Crystal & Space group & Theory & Result \\
\hline
double perovskite EuO$_6$SbSr$_2$ & - & DFT-r2SCAN & m*$_{DOS}$ (electrons) 12 m_e; N$_C$ (300 K) 9.9e+20 cm⁻³; separation between the lowest conduction band and the next one of the same spin 0.00 eV; separation between the spin-up and spin-down conduction band minima 3.40 eV; effective mass of holes 3.2 m_e; hole density-of-states effective mass 1.9 m_e \\
orthorhombic Br$_3$ClS & Pmn2$_1$ & r2SCAN+rVV10 & m*$_{DOS}$ (electrons) 4.9 m_e; N$_C$ (300 K) 2.8e+20 cm⁻³; gap to the next-higher conduction band 0.00 eV; effective mass of holes 1.0 m_e; hole density-of-states effective mass 3.2 m_e; N$_V$ (300 K) 1.4e+20 cm⁻³ \\
monoclinic ordered CuTe$_{0.5}$Se$_{1.5}$ & Cc & DFT-r2SCAN & m*$_{DOS}$ (electrons) 0.88 m_e; N$_C$ (300 K) 2.1e+19 cm⁻³; gap to the next-higher conduction band 0.34 eV; effective mass of holes 1.1 m_e; hole density-of-states effective mass 2.5 m_e; N$_V$ (300 K) 9.8e+19 cm⁻³ \\
monoclinic Cl$_6$TlU & C2/m & r2SCAN+U & m*$_{DOS}$ (electrons) 14 m_e; N$_C$ (300 K) 1.3e+21 cm⁻³; separation between the lowest conduction band and the next one of the same spin 0.00 eV; hole density-of-states effective mass 27 m_e; N$_V$ (300 K) 3.5e+21 cm⁻³; energy separation to the next valence band of the same spin 0.10 eV \\
Na2Np2O7 & P21/c & DFT-r2SCAN & m*$_{DOS}$ (electrons) 4.7 m_e; N$_C$ (300 K) 2.6e+20 cm⁻³; separation between the lowest conduction band and the next one of the same spin 0.02 eV; effective mass of holes 41 m_e; hole density-of-states effective mass 23 m_e; N$_V$ (300 K) 2.8e+21 cm⁻³ \\
trigonal ordered Cs$_{1.5}$K$_{0.5}$MnBr$_4$ & P$\bar{3}$m1 & r2SCAN+U+rVV10 & m*$_{DOS}$ (electrons) 0.48 m_e; N$_C$ (300 K) 8.4e+18 cm⁻³; separation between the lowest conduction band and the next one of the same spin 0.29 eV; effective mass of holes 3.2 m_e; hole density-of-states effective mass 4.1 m_e; N$_V$ (300 K) 2.1e+20 cm⁻³ \\
Ba2Cd2P3 & C2/m & r2SCAN+rVV10 & m*$_{DOS}$ (electrons) 0.59 m_e; N$_C$ (300 K) 1.1e+19 cm⁻³; gap to the next-higher conduction band 0.16 eV; effective mass of holes 0.51 m_e; hole density-of-states effective mass 1.2 m_e; N$_V$ (300 K) 3.4e+19 cm⁻³ \\
YNb2O5N & P1 & DFT-r2SCAN & m*$_{DOS}$ (electrons) 7.3 m_e; N$_C$ (300 K) 5e+20 cm⁻³; gap to the next-higher conduction band 0.02 eV; effective mass of holes 2.8 m_e; hole density-of-states effective mass 6.3 m_e; N$_V$ (300 K) 4e+20 cm⁻³ \\
rhombohedral Ba$_3$CeS$_6$Sc & R$\bar{3}$c & r2SCAN+rVV10 & m*$_{DOS}$ (electrons) 5.4 m_e; N$_C$ (300 K) 3.2e+20 cm⁻³; separation between the lowest conduction band and the next one of the same spin 0.03 eV; hole density-of-states effective mass 17 m_e; N$_V$ (300 K) 1.8e+21 cm⁻³; energy separation to the next valence band of the same spin 0.03 eV \\
LiZrIrSn & F-43m & DFT-r2SCAN & m*$_{DOS}$ (electrons) 3.4 m_e; N$_C$ (300 K) 1.6e+20 cm⁻³; gap to the next-higher conduction band 0.00 eV; effective mass of holes 0.76 m_e; hole density-of-states effective mass 3.2 m_e; N$_V$ (300 K) 1.4e+20 cm⁻³ \\
monoclinic F$_4$NaZn & P2$_1$/c & DFT-r2SCAN & m*$_{DOS}$ (electrons) 8.8 m_e; N$_C$ (300 K) 6.6e+20 cm⁻³; separation between the lowest conduction band and the next one of the same spin 0.00 eV; effective mass of holes 6.9 m_e; hole density-of-states effective mass 11 m_e; N$_V$ (300 K) 9.2e+20 cm⁻³ \\
Tl3VCl6 & P21/c & r2SCAN+U+rVV10 & m*$_{DOS}$ (electrons) 3.7 m_e; N$_C$ (300 K) 1.8e+20 cm⁻³; separation between the lowest conduction band and the next one of the same spin 0.00 eV; separation between the spin-up and spin-down conduction band minima 1.12 eV; effective mass of holes 2.4 m_e; hole density-of-states effective mass 2.5 m_e \\
orthorhombic F$_5$MoN$_2$ & Immm & r2SCAN+U+rVV10 & m*$_{DOS}$ (electrons) 5.0 m_e; N$_C$ (300 K) 2.8e+20 cm⁻³; separation between the lowest conduction band and the next one of the same spin 0.68 eV; effective mass of holes 19 m_e; hole density-of-states effective mass 14 m_e; N$_V$ (300 K) 1.3e+21 cm⁻³ \\
Sr4CoTiO8 & Cmmm & r2SCAN+U & m*$_{DOS}$ (electrons) 7.6 m_e; N$_C$ (300 K) 5.3e+20 cm⁻³; separation between the lowest conduction band and the next one of the same spin 0.00 eV; effective mass of holes 2.7 m_e; hole density-of-states effective mass 5.0 m_e; N$_V$ (300 K) 2.8e+20 cm⁻³ \\
tetragonal FrNa$_2$NbS$_4$ & I$\bar{4}$2m & r2SCAN+rVV10 & m*$_{DOS}$ (electrons) 1.1 m_e; N$_C$ (300 K) 3e+19 cm⁻³; gap to the next-higher conduction band 0.21 eV; effective mass of holes 2.0 m_e; hole density-of-states effective mass 3.8 m_e; N$_V$ (300 K) 1.8e+20 cm⁻³ \\
rhombohedral O$_3$SrTi & R$\bar{3}$ & DFT-r2SCAN & m*$_{DOS}$ (electrons) 16 m_e; N$_C$ (300 K) 1.7e+21 cm⁻³; gap to the next-higher conduction band 0.06 eV; effective mass of holes 4.4 m_e; hole density-of-states effective mass 16 m_e; N$_V$ (300 K) 1.7e+21 cm⁻³ \\
orthorhombic CuLuS$_2$SeSr & Cmcm & DFT-r2SCAN & m*$_{DOS}$ (electrons) 0.75 m_e; N$_C$ (300 K) 1.6e+19 cm⁻³; gap to the next-higher conduction band 0.44 eV; effective mass of holes 0.92 m_e; hole density-of-states effective mass 1.3 m_e; N$_V$ (300 K) 3.7e+19 cm⁻³ \\
C32H26N2O4 & P-1 & r2SCAN+rVV10 & m*$_{DOS}$ (electrons) 2.1 m_e; N$_C$ (300 K) 7.6e+19 cm⁻³; gap to the next-higher conduction band 1.37 eV; effective mass of holes 2.9 m_e; hole density-of-states effective mass 5.2 m_e; N$_V$ (300 K) 2.9e+20 cm⁻³ \\
monoclinic As$_6$La$_2$Sr$_3$U & C2/m & r2SCAN+rVV10 & m*$_{DOS}$ (electrons) 15 m_e; N$_C$ (300 K) 1.4e+21 cm⁻³; gap to the next-higher conduction band 0.13 eV; effective mass of holes 1.3 m_e; hole density-of-states effective mass 2.8 m_e; N$_V$ (300 K) 1.2e+20 cm⁻³ \\
monoclinic Cl$_6$MnRbTi & C2/c & r2SCAN+U+rVV10 & m*$_{DOS}$ (electrons) 10 m_e; N$_C$ (300 K) 8.5e+20 cm⁻³; separation between the lowest conduction band and the next one of the same spin 0.00 eV; separation between the spin-up and spin-down conduction band minima 0.66 eV; effective mass of holes 7.8 m_e; hole density-of-states effective mass 7.6 m_e \\
monoclinic Cd$_2$K$_2$OSe$_2$ & C2/m & r2SCAN+rVV10 & m*$_{DOS}$ (electrons) 0.23 m_e; N$_C$ (300 K) 2.8e+18 cm⁻³; gap to the next-higher conduction band 1.82 eV; effective mass of holes 1.0 m_e; hole density-of-states effective mass 2.4 m_e; N$_V$ (300 K) 9.2e+19 cm⁻³ \\
K2WCl4F2 & C2/m & r2SCAN+U+rVV10 & m*$_{DOS}$ (electrons) 14 m_e; N$_C$ (300 K) 1.4e+21 cm⁻³; separation between the lowest conduction band and the next one of the same spin 0.96 eV; effective mass of holes 8.8 m_e; hole density-of-states effective mass 7.7 m_e; N$_V$ (300 K) 5.4e+20 cm⁻³ \\
monoclinic C$_{10}$H$_{13}$ClO$_2$ & P2$_1$ & r2SCAN+rVV10 & m*$_{DOS}$ (electrons) 9.8 m_e; N$_C$ (300 K) 7.7e+20 cm⁻³; gap to the next-higher conduction band 0.00 eV; effective mass of holes 5.4 m_e; hole density-of-states effective mass 5.9 m_e; N$_V$ (300 K) 3.6e+20 cm⁻³ \\
monoclinic C$_{14}$H$_{17}$NO$_5$ & P2$_1$ & r2SCAN+rVV10 & m*$_{DOS}$ (electrons) 10 m_e; N$_C$ (300 K) 8.3e+20 cm⁻³; gap to the next-higher conduction band 0.04 eV; effective mass of holes 21 m_e; hole density-of-states effective mass 14 m_e; N$_V$ (300 K) 1.3e+21 cm⁻³ \\